Calculations on the (110) surface of NbWMo in C2/m (7.8 Å film) with HLE17 yield a density of electronic states g(E) within roughly 0.2 eV on either side of the Fermi level of 0.942 states/eV per atom.